Calculations on C54 TiSi2 in Fddd with r2SCAN yield a ρ(300 K) of 11 μΩ cm. Experiment gives it a resistivity of 18 μΩ cm (C54).